DFT-LDA predicts that Ba2CaSe3 (space group P-3m1, #164) has an elastic tensor component C13 of 36.60 GPa, an elastic tensor component C33 of 75.46 GPa, an elastic tensor component C44 of 38.90 GPa, a Voigt-Reuss-Hill Poisson ratio ν_VRH of 0.265, a longitudinal acoustic velocity (polycrystalline average) of 4.128 km s⁻¹ and a transverse elastic wave velocity in the polycrystal of 2.334 km s⁻¹.

GGA-PBEsol predicts that Ti2NiAg (space group P4/mmm) has an elastic tensor component C13 of 121.4 GPa, an elastic tensor component C33 of 198.3 GPa, an elastic tensor component C44 of 75.04 GPa, an intraband plasma frequency ω_p (isotropic average) of 5.392 eV, an unscreened plasma energy in the basal plane of 5.693 eV and a c-axis Drude plasma frequency of 4.732 eV.

HSE predicts that Ir2InCd (space group P4/mmm, #123) has an elastic tensor component C13 of 156.4 GPa, an elastic tensor component C33 of 243.2 GPa, an elastic tensor component C44 of 112.5 GPa, a Voigt-Reuss-Hill Poisson ratio ν_VRH of 0.317, a longitudinal acoustic velocity (polycrystalline average) of 4.368 km s⁻¹ and a transverse elastic wave velocity in the polycrystal of 2.259 km s⁻¹.

optPBE-vdW gives SrRh2Zn (space group R-3m) an elastic tensor component C13 of 14.78 GPa, an elastic tensor component C33 of 108.5 GPa, an elastic tensor component C44 of 8.86 GPa, an intraband plasma frequency ω_p (isotropic average) of 2.279 eV, an unscreened plasma energy in the basal plane of 2.675 eV and a c-axis Drude plasma frequency of 1.126 eV.

GGA-PBEsol predicts that IrPd5As (space group P4/mmm, #123) has an elastic tensor component C13 of 167.7 GPa, an elastic tensor component C33 of 243.7 GPa, an elastic tensor component C44 of 70.75 GPa, a maximum site-projected spin moment of 0.704 Bohr magnetons, a Voigt-Reuss-Hill Poisson ratio ν_VRH of 0.371 and a longitudinal acoustic velocity (polycrystalline average) of 4.690 km s⁻¹.

HISS predicts that BaIrNiCu (space group R3m, #160) has an elastic tensor component C13 of 23.71 GPa, an elastic tensor component C33 of 134.0 GPa, an elastic tensor component C44 of 7.95 GPa and a Voigt-Reuss-Hill Poisson ratio ν_VRH of 0.341.

rev-vdW-DF2 predicts that SbSeI (space group P63mc, #186) has an elastic tensor component C13 of 10.14 GPa, an elastic tensor component C33 of 25.68 GPa, an elastic tensor component C44 of 8.38 GPa and a Voigt-Reuss-Hill Poisson ratio ν_VRH of 0.271.

HSE gives ScTiInAl (space group I4/mmm) an elastic tensor component C13 of 53.03 GPa, an elastic tensor component C33 of 147.5 GPa, an elastic tensor component C44 of 74.86 GPa, a maximum site-projected spin moment of 1.458 Bohr magnetons, a Voigt-Reuss-Hill Poisson ratio ν_VRH of 0.221 and a longitudinal acoustic velocity (polycrystalline average) of 5.687 km s⁻¹.

GGA-PBEsol predicts that TiSi3C4 (space group P3m1, #156) has an elastic tensor component C13 of 84.36 GPa, an elastic tensor component C33 of 450.4 GPa, an elastic tensor component C44 of 37.28 GPa, a Voigt-Reuss-Hill Poisson ratio ν_VRH of 0.308, a longitudinal acoustic velocity (polycrystalline average) of 9.752 km s⁻¹ and a transverse elastic wave velocity in the polycrystal of 5.137 km s⁻¹.

GGA-PBEsol gives FrK2TaO4 (space group I-42m, #121) an elastic tensor component C13 of 25.12 GPa, an elastic tensor component C33 of 32.62 GPa, an elastic tensor component C44 of 10.77 GPa, a Voigt-Reuss-Hill Poisson ratio ν_VRH of 0.351, a longitudinal acoustic velocity (polycrystalline average) of 2.970 km s⁻¹ and a transverse elastic wave velocity in the polycrystal of 1.422 km s⁻¹.

DFT-LDA predicts that CsKH2I4 (space group I422, #97) has an elastic tensor component C13 of 9.47 GPa, an elastic tensor component C33 of 14.71 GPa, an elastic tensor component C44 of 3.07 GPa, a Voigt-Reuss-Hill Poisson ratio ν_VRH of 0.361, a longitudinal acoustic velocity (polycrystalline average) of 2.188 km s⁻¹ and a transverse elastic wave velocity in the polycrystal of 1.021 km s⁻¹.

HISS predicts that KNaPH (space group P3m1) has an elastic tensor component C13 of 3.82 GPa, an elastic tensor component C33 of 29.55 GPa, an elastic tensor component C44 of 4.34 GPa, a Voigt-Reuss-Hill Poisson ratio ν_VRH of 0.287, a longitudinal acoustic velocity (polycrystalline average) of 4.281 km s⁻¹ and a transverse elastic wave velocity in the polycrystal of 2.339 km s⁻¹.